compound, space group, case, functional, result
In4Al2P5As, P3m1, "+1.6% biaxial strain parallel to (0001), zero out-of-plane strain", HSE06, mean distance to the nearest neighbour 2.498 Å; shortest distance from In to its first shell of neighbours 2.555 Å; longest distance from In to its first shell of neighbours 2.595 Å
V2CrS4Se2, P3m1, "+2.25% biaxial strain in the (0001) plane, other dimensions held", rev-vdW-DF2, mean distance to the nearest neighbour 2.394 Å; shortest distance from Se to its first shell of neighbours 2.434 Å; longest distance from Se to its first shell of neighbours 2.436 Å
Na2IrF6, P-31m, at 10 GPa, r2SCAN, mean distance to the nearest neighbour 1.972 Å; shortest distance from Ir to its first shell of neighbours 1.925 Å; longest distance from Ir to its first shell of neighbours 1.925 Å
Ge2SeTe, Pmn21, "+2.4% biaxial strain parallel to (010), zero out-of-plane strain", r²SCAN+rVV10, mean distance to the nearest neighbour 2.641 Å; shortest distance from Ge to its first shell of neighbours 2.535 Å; longest distance from Ge to its first shell of neighbours 2.761 Å
Ta3B2, P4/mbm, "-4.5% biaxial strain parallel to (110), zero out-of-plane strain", r2SCAN, mean distance to the nearest neighbour 2.176 Å; shortest distance from B to its first shell of neighbours 1.807 Å; longest distance from B to its first shell of neighbours 1.896 Å
ZnV2O6, C2, "-3% uniaxial strain along [100], other dimensions held", PBEsol, mean distance to the nearest neighbour 1.733 Å; shortest distance from Zn to its first shell of neighbours 1.903 Å
body-centered cubic W, -, "-2.25% uniaxial deformation along [111], cell otherwise fixed", r2SCAN, mean distance to the nearest neighbour 2.686 Å; shortest distance from W to its first shell of neighbours 2.686 Å; longest distance from W to its first shell of neighbours 2.741 Å
Mg2Ag3Cd3, P-6m2, "+1.6% uniaxial strain along [1-100], other dimensions held", r2SCAN, mean distance to the nearest neighbour 2.967 Å; shortest distance from Mg to its first shell of neighbours 2.957 Å; longest distance from Mg to its first shell of neighbours 3.064 Å
CeSeF, P63/mmc, lattice fixed to that of CeSF, PBEsol, mean distance to the nearest neighbour 2.561 Å; mean distance from the Se site to its 12 nearest neighbours 3.006 Å
Sc3Ag3Te2Se4, C2/m, sheared by +3.38% between the [001] and [010] axes, HSE06, mean distance to the nearest neighbour 2.744 Å; shortest distance from Se to its first shell of neighbours 2.668 Å; longest distance from Se to its first shell of neighbours 3.055 Å
Ag2HgPbS2Te2, Aem2, lattice fixed to that of Ag2HgGeS2Te2, r2SCAN, mean distance to the nearest neighbour 2.562 Å; mean distance from the Pb site to its 4 nearest neighbours 2.703 Å
CaCd5As4, P-3m1, lattice fixed to that of CaMg5As4, r2SCAN, mean distance to the nearest neighbour 2.729 Å; mean distance from the Cd site to its first shell of neighbours 2.763 Å
Nb4Ni3Rh5, Pm, on the lattice of Nb4Co5Ni3, r2SCAN, mean distance to the nearest neighbour 2.395 Å; mean distance from the Rh site to its 6 nearest neighbours 2.422 Å
YNi4Cd, F-43m, "+1% biaxial strain parallel to (001), zero out-of-plane strain", r2SCAN, mean distance to the nearest neighbour 2.600 Å; shortest distance from Y to its first shell of neighbours 2.900 Å; longest distance from Y to its first shell of neighbours 3.039 Å
HfTaSnTe6, P3m1, "+3% uniaxial deformation along [11-20], cell otherwise fixed", r²SCAN+D3(BJ), mean distance to the nearest neighbour 2.869 Å; shortest distance from Te to its first shell of neighbours 2.832 Å; longest distance from Te to its first shell of neighbours 2.928 Å
Ba2AgSbO6, I4/m, "+2.4% uniaxial deformation along [001], cell otherwise fixed", HSE06, mean distance to the nearest neighbour 2.150 Å; shortest distance from Ag to its first shell of neighbours 2.008 Å; longest distance from Ag to its first shell of neighbours 2.008 Å